the reaction Cu(C2H5)* → Cu* + C2H5* on Al-terminated θ-CuAl2(001) was studied in rev-vdW-DF2, where its length of the breaking Cu-C bond in the transition state equals 3.49 angstrom, its absolute value of the transition-state imaginary frequency, frozen slab equals 30 cm⁻¹, its total net Bader charge of the adsorbed species in the TS geometry equals -1.47 e and its ZPE correction to Ea,fwd equals -0.01 eV.